Simulation summary

[HSE] θ-Al2O3 (C2/m), interstitial Cr, in the lowest form on its migration path (remark: a rival form or path lies close; not checked against measurements): defect relaxation volume for q = 0 = 17.2 Å3
[LAK on r2SCAN geometries] amorphous Ga-Zn-O with Ga:Zn = 1:1, Zn atom (neighbours O at 1.96, 2.00 and 2.02 Å; H at 1.65 Å; nearest metal Zn at 2.93 Å; 1.65 Å from the defect) at interstitial H (charge -1; as H on metal; nearest metals Zn at 1.7 Å, Zn at 1.7 Å, Zn at 3.2 Å, Ga at 3.3 Å and Ga at 3.3 Å) (remark: such values missed their lab check; a learned potential made the glass; usually not the lowest form at this charge): ⁶⁷Zn C_Q = 15.7 MHz, ηQ = 0.48